Simulation summary

crystal & space group & system & method & remark & result \\
\hline
bixbyite In₂O₃ & - & Mo_In–V_In center, charge +1, spin 1/2, on the In site with 6 O at a mean 2.18 Å and the In site with 6 O at a mean 2.19 Å, about C1 symmetry, nucleus: In with 6 O at 2.11 to 2.22 Å, 2.16 Å from the atom with the most spin & DD-PBE0 on HSE06 geometries & this charge is never the stable one & quadrupole coupling eQVzz/h of ¹¹⁵In -107 MHz; net spin on the atom (in its Voronoi cell) -0.006 electrons \\
InGaZnO4 & P2/m & interstitial F, Ga and Zn ordered in rows, charge +2, spin 3/2, about Cs symmetry, nucleus: In with 6 O at 2.14 to 2.25 Å, 7.38 Å from the atom with the most spin, mean of 2 alike & PBEsol on HSE06 geometries & the sign means little, as η is near 1 & quadrupole coupling eQVzz/h of ¹¹⁵In 139 MHz \\
rutile SnO₂ & P4₂/mnm, #136 & In_Sn defect, charge +1, spin 1, about C2v symmetry, nucleus: In with 6 O at 2.06 to 2.31 Å, part of the defect, 2.3 Å from the atom with the most spin & HSE06 & - & quadrupole coupling eQVzz/h of ¹¹⁵In 228 MHz; field-gradient asymmetry η 0.06; net spin on the atom (in its Voronoi cell) -0.009 electrons; net s spin on the atom (in its PAW sphere) -0.004 electrons; net p spin on the atom (in its PAW sphere) -0.008 electrons; net d spin on the atom (in its PAW sphere) -0.002 electrons \\
monoclinic HfO₂ & P2₁/c, #14 & In_Hf–Cuᵢ center, charge -1, spin 1/2, about C1 symmetry, nucleus: In with 7 O at 2.16 to 2.34 Å and 1 Cu at 2.58 Å, part of the defect, 2.58 Å from the atom with the most spin & DD-PBE0 on HSE06 geometries & this charge is never the stable one & quadrupole coupling eQVzz/h of ¹¹⁵In -81.2 MHz; net spin on the atom (in its Voronoi cell) 0.001 electrons \\
hexagonal GaN & - & In_Ga–Mn_Ga center, charge +2, spin 1, about C1 symmetry, nucleus: In with 4 N at 2.08 to 2.18 Å, part of the defect, 3.25 Å from the atom with the most spin & HSE06 & - & quadrupole coupling eQVzz/h of ¹¹⁵In 220 MHz; field-gradient asymmetry η 0.19; net spin on the atom (in its Voronoi cell) 0.008 electrons; net s spin on the atom (in its PAW sphere) 0.004 electrons; net p spin on the atom (in its PAW sphere) 0.007 electrons \\